Calculated properties

Compound, Space group, System, Theory, Remark, Result
W thermal ALD process WBr₅/O₂/CH₃OH on W(110), -, "doses: 10 Pa for 2 s then 100 Pa for 10 s then 100 Pa for 10 s, with 5 s purges", a mean-field microkinetic model on r2SCAN+rVV10//rev-vdW-DF2 (worse than guessing on published processes), "this model missed its lab check; saturation is unsure, as dense layers rebuild the surface; no growth of W, with solid W17O47 favoured; that may be false, as this functional puts deposition too far uphill", net growth per cycle (GPC) of W at 100 °C 0.00 atoms/nm²; net growth per cycle (GPC) of W at 200 °C 0.00 atoms/nm²; net growth per cycle (GPC) of W at 300 °C 0.00 atoms/nm²; net growth per cycle (GPC) of W at 400 °C 0.00 atoms/nm²
hydroxyl-covered hexagonal La₂O₃(0001) bearing 10.0 OH groups per square nanometer, -, "surface O atom (bonded to H and 2 La, and to Ti of the adsorbate; 0.1 Å above the adsorbate-free surface's top heavy atom) beside the adsorbed product of the step O-Ti(NMe2)3* + H2O → O-Ti(NMe2)2(OH)* + HNMe2 (earlier: Ti(NMe2)4 binds at O-H and loses NMe2 as HNMe2), at a coverage of 0.83/nm²", r2SCAN ΔSCF on r2SCAN+rVV10 geometries, "its lab check passed, but had no case like this; one of several forms of this termination; the surface is metastable, as it has a lower form; the substrate's O line converged slowly; the product may have lower forms", "O 1s core-level shift excluding final-state screening, relative to the same line of the substrate 1.37 eV"
hydroxylated anatase TiO₂(001) with 4.7 terminal OH/nm², -, "reaction O-H* + O-Ti(OMe)3* → (O)2Ti(OMe)2* + MeOH (later ligand exchange; following O-H* + Ti(OMe)4 → O-Ti(OMe)3* + MeOH; the grafted Ti is bonded to one O and one OH of the surface), slab model with a 1.28 nm² lateral cell", HSE06-D3(BJ)//r2SCAN+rVV10, not checked against measurements; may be largely strain; other bonds change too, "overall reaction energy, products separated 1.23 eV; desorption energy of the volatile product 0.43 eV"
lone Mg adatom at a square-microfaceted A step on Hf(0001), -, -, DFT (PBEsol), -, "total-energy difference, adatom at the base of the step minus adatom on the terrace -0.376 eV"
amorphous InGaZnO4, -, "O atom (bonded to 1 In, 1 Ga and 1 Zn; to 2 In, 1 Ga and 1 Zn without the defect; 2.81 Å from the defect) at an O vacancy (charge +2; the missing O was bonded to 3 In; nearest metals In at 2.1 Å, In at 2.2 Å, In at 2.4 Å, Ga at 3.2 Å and In at 3.3 Å)", HSE06 on r2SCAN geometries, "such values missed their lab check; a learned potential made the glass; the sign means little, as η is near 1", ¹⁷O quadrupolar coupling constant C_Q -3.85 MHz
magnesium aluminum oxide spinel, "Fd-3m, #227", "substitutional Sb impurity at the Mg site, optimal growth conditions for doping, Sb at 0 eV and Mg at -3.83 eV on a chemical-potential scale where the pure elements are 0", r2SCAN with HSE06 band edges, not checked against measurements, "E_f(q = +2, E_F = E_VBM) -3.41 eV; E_f(q = +1, E_F = E_VBM) -0.62 eV; E_f(q = 0, E_F = E_VBM) 4.91 eV; E_f(q = -1, E_F = E_VBM) 11.27 eV; formation energy (E_F = E_g/2) 2.97 eV"
interstitial F near the a-Al₂O₃/a-InGaZn₄O₇ interface, -, "depth of 5.3 Å in amorphous Al₂O₃ from interface 1, 2 Al neighbor(s) in charge state +1, 1 Al neighbor(s) in charge state -1", HSE06 hybrid DFT, one site in one model, "net spin polarization N↑ − N↓ in charge state 0 1 μ_B; shortest bond length of the F atom, to Al, charge state 0 1.797 angstrom; intrinsic atomic orbital (IAO) partial charge of F in charge state 0 -0.48 e; largest Hirshfeld atomic magnetic moment, on O, in charge state 0 0.72 μ_B"
atomic N on CO-precovered Ru(0001) (9.8 CO/nm²), -, slab area 1.02 × 10⁻¹⁴ cm² per cell, r2SCAN+rVV10//rev-vdW-DF2, the same calculation in rev-vdW-DF2 missed its lab check on clean surfaces, ΔE_form (ref. NH₃(g) and H₂(g)) 0.25 eV; ΔE_ads relative to the clean surface (positive = weaker adsorption) 0.63 eV
"clean, distorted cubic TaN(100) surface", -, "O atom (bonded to 2 Ta of the surface) of adsorbed atomic O, at a coverage of 0.65/nm²", r2SCAN ΔSCF on r2SCAN+rVV10 geometries, "not checked against measurements; the thin slab distorts; the surface is metastable, as it has a lower form; a lower magnetic state wasn't used; the slab is probably too thin, so it may be 0.4 eV off; a bond of the surface opens", "O 1s BE shift from O with 2 bonded H neighbors in H₂O vapor (WF of the adsorbate-free surface added) -6.19 eV; initial-state O 1s binding energy shift (vs. O bound to 2 H in gaseous H₂O, work function of the adsorbate-free surface added) -0.72 eV; final-state (FS) term of the O 1s CLS (ref. O bound to 2 H in H₂O gas, adsorbate-free surface WF added) -5.47 eV"
"amorphous mixed oxide of indium, gallium and zinc in the atomic proportions 3:2:1", -, "O atom (bonded to 2 Ga and 2 Zn at 1.84 to 2.18 Å), sample 7, generated by quenching, no defect introduced", r2SCAN with semicore states, such values missed their lab check; a learned potential made the glass, ¹⁷O quadrupolar coupling constant C_Q 3.17 MHz
bare RuAl(110) surface, -, "ordered monolayer of the carboxylic acid C13H26O2 (R-COOH → RCOO* + ½ H2, R = dodecyl), molecular coverage 3.99 nm⁻², 1 per periodic cell", rev-vdW-DF2, not checked against measurements; r2SCAN+rVV10's magnetism here may be an artefact, "per-molecule reaction energy ΔE_r (from the uncoated surface and gaseous reactant, ΔE_r < 0 favorable) -2.25 eV; areal reaction energy ΔE/A (uncoated surface and gas as reference, ΔE < 0 favorable) -9.0 eV/nm²; work function Φ of the uncoated substrate 4.95 eV"
"Al₀.₇₅Sc₀.₂₅N:Zr with compensating cation vacancies, layered hexagonal with the layers fixed flat, cation-site fractions 6.25% Zr and 2.08% vacant", -, "Al₃₂Sc₁₂Zr₃N₄₈ SQS supercell, one configuration, coherent with wurtzite (0001) at -3% biaxial strain", HSE06 on r2SCAN+rVV10 geometries, not checked against measurements, "energy difference from the wurtzite film, E − E_film(wurtzite) 383.5 meV per formula unit"
reaction of Br₂ with Zn(OH)(TeH)(H₂O)₂ in water to give TeHBr and ZnBr(OH)(H₂O)₂, -, "non-ionized species at 1 mol·L⁻¹ in pure water, solvent not modeled explicitly", LC-ωPBE-D3(BJ)/SMD//B3LYP-D4, checked against only a few measurements, Gibbs free energy change for the reaction at 25 °C -167.8 kJ mol⁻¹
amorphous Ga-Zn-O with Ga:Zn = 1:1, -, "Ga atom (neighbours O at 1.81, 1.82 and 1.88 Å; H at 1.60 Å; nearest metal Ga at 3.14 Å; 1.6 Å from the defect) at interstitial H (charge -1; as H on metal; nearest metals Ga at 1.6 Å, Zn at 1.7 Å, Zn at 2.7 Å, Ga at 2.7 Å and Ga at 3.2 Å)", r2SCAN meta-GGA, "not checked against measurements; a learned potential made the glass; usually not the lowest form at this charge; includes a lasting rearrangement of the glass; without the cell's charged background, about 0.2 eV higher per unit of positive charge; with the core hole its sign may differ", "initial-state chemical shift of the Ga 1s binding energy from its mean in the defect-free film 0.34 eV; Ga 1s BE shift (initial state only, same atom, defective minus pristine) -0.09 eV"
dititanium nitride, "P4₂/mnm, #136", interstitial Fe atom, r2SCAN meta-GGA, -, local magnetic moment on Fe 0.55 μ_B; V_rel 9.4 Å³; nearest Fe–Ti separation 2.07 angstrom; nearest Fe–N separation 2.22 angstrom
amorphous Ga-Zn-O with Ga:Zn = 1:2, -, "O atom (bonded to 1 Ga and 3 Zn; 3.36 Å from the defect) at an O vacancy with one H 4.0 Å away (charge -1; as H on metal; the missing O was bonded to 1 Ga and 2 Zn; the metals nearest to the vacant site are Zn at 1.4 Å, Zn at 1.7 Å, Ga at 2.1 Å, Ga at 3.1 Å and Zn at 3.2 Å)", LAK on r2SCAN geometries, "such values missed their lab check; a learned potential made the glass; metals trap two of the electrons, and in HSE06 such forms are almost never as stable as charge +1", ¹⁷O quadrupolar coupling constant C_Q -1.53 MHz
amorphous SiO₂ with a surface F coverage of 4.1 nm⁻², -, "etch step (*O)3SiF + HCl(g) → (*O)2SiClF + *OH (HCl breaking the Si-O back bond), central Si with r(Si–F) = 1.56 Å and r(Si–O) = 1.61, 1.62, 1.64 Å before reaction, scissile bond 1.64 Å, A_cell = 1.45 nm²", transition-state theory on HSE06-D3(BJ)//r2SCAN+rVV10 with a ωB97M-V cluster correction, "r2SCAN+rVV10 missed its lab check on barriers; one patch of a glass that a learned potential made; one site of one small amorphous model; the surface is metastable, as it has a lower form", "common logarithm of the rate in s⁻¹ per empty site for crossing the barrier from the gas at 1 Torr and 25 °C -20.5; common logarithm of the rate in s⁻¹ per empty site for crossing the barrier from the gas at 1 Torr and 250 °C -10.7; common logarithm of the rate in s⁻¹ per empty site for crossing the barrier from the gas at 1 Torr and 600 °C -5.4; log10 k (k in s⁻¹, reaction from the adsorbed state, 25 °C) -16.1; log10 k (k in s⁻¹, reaction from the adsorbed state, 250 °C) -4.5; log10 k (k in s⁻¹, reaction from the adsorbed state, 600 °C) 1.6"
amorphous In-Ga-O with In:Ga = 1:5, -, "O atom (bonded to 3 Ga; 2.83 Å from the defect) at an O vacancy (charge +2; the missing O was bonded to 3 Ga; nearest metals Ga at 1.8 Å, Ga at 1.9 Å, Ga at 3.3 Å, Ga at 3.5 Å and Ga at 3.6 Å)", r2SCAN meta-GGA, "not checked against measurements; a learned potential made the glass; includes a lasting rearrangement of the glass; without the cell's charged background, about 0.2 eV higher per unit of positive charge; with the core hole its sign may differ", "initial-state chemical shift of the O 1s binding energy from its mean in the defect-free film 0.52 eV; O 1s BE shift (initial state only, same atom, defective minus pristine) 0.15 eV"
vertically stacked bilayer of HfSSe over SnS₂ (HfSSe ordered S-Hf-Se from below) in AbC CbA stacking, -, "atomic planes listed from the bottom, A/B/C for anions, layers strained to share one in-plane unit cell", optB86b-vdW, not checked against measurements; sensitive to the choice of valence shells, E_tot − E_tot(AbC AcB stacking) 63.81 meV per unit cell; van der Waals gap (distance between facing atomic planes) 3.571 angstrom
lone Au adatom at a square-microfaceted A step on Pd(111), -, -, transition-state theory on PBEsol, the same calculation in r2SCAN+rVV10 missed its lab check on barriers, edge-diffusion jump rate per path along the base of the step at 25 °C 84000 s⁻¹; edge-diffusion jump rate per path along the base of the step at 100 °C 2.6e+06 s⁻¹; edge-diffusion jump rate per path along the base of the step at 250 °C 1.3e+08 s⁻¹; edge-diffusion jump rate per path along the base of the step at 400 °C 1.2e+09 s⁻¹
rhombohedral lanthanum aluminum oxide, -, "substitutional Sb impurity at the Al site, N↑ − N↓ equivalent to 1 μB at q = +1 and 0 μB at q = 0", HISS, one charge is never the lowest (negative U); such values missed their lab check, "vertical optical ionization energy, electron to the conduction band, initial charge state 0 3.31 eV; vertical transition energy for radiative hole capture, initial charge state 0 2.85 eV"
rhodium silicide, "Pnma, #62", "substitutional Hf impurity at the Si site, rich limits from the elemental reference phases or the onset of spontaneous vacancy formation, neglecting secondary compound phases", RPBE on r2SCAN geometries, not checked against measurements, "solution energy of Hf under Rh-rich conditions, relative to bulk Hf -0.35 eV; solution energy of Hf under Si-rich conditions, relative to bulk Hf 1.23 eV"
"AlHI adsorbed on the Al/Cu-terminated (001) surface of η2-CuAl, indexed with b < c < a", -, -, rev-vdW-DF2, -, "net QTAIM charge on the adsorbate -0.67 e; ΔWF on adsorption, 1.23 nm² per adsorbate 0.15 eV; highest-frequency harmonic mode of the adsorbate 1328 1/cm"
atomic Si adsorbed on Si-terminated Mo3Si(110) precovered with 4.4 Cl per nm², -, slab area 1.35 × 10⁻¹⁴ cm² per cell, RPBE//rev-vdW-DF2, the same calculation in rev-vdW-DF2 missed its lab check on clean surfaces, ΔE_form (ref. SiH₄(g) and H₂(g)) -0.18 eV; ΔE_ads relative to the clean surface (positive = weaker adsorption) 0.11 eV